Simulation summary

Cs2HgI2F2 in I4/mmm
functional: DFT-HSE06
calculated energy band gap: 3.13 eV